At the Boltzmann equation in r²SCAN level, B-Nb2O5 [C2/c] shows a ratio of coherence conductivity κc to total lattice thermal conductivity κL at 600 K (BTE with the r2SCAN functional) of 21.67 %, a κL,max/κL,min at 600 K (r2SCAN, BTE) of 1.48, a minimum over directions of the lattice thermal conductivity κl at 600 K from r2SCAN Boltzmann transport of 3.10 W/(m K), a mean relative phonon linewidth at 600 K (BTE, r2SCAN) of 4.75 % and a r²SCAN-calculated mean κph at 600 K of 3.83 W/(m K).
At the r²SCAN+rVV10 level, ordered ZrTe0.25S2.75 [Pm] shows a crystallographic density Dx of 4.06 g/cm³, an energy relative to the most stable decomposition products of 27 meV atom⁻¹ and an energy of cohesion of 5.16 eV atom⁻¹.
At the r²SCAN+rVV10 level, NaC3 [P-3m1] shows a shear modulus G of 55 GPa and an elastic modulus of 132 GPa.
According to r²SCAN+rVV10, BaPbV2O7 [Cc] has a K0 of 60 GPa.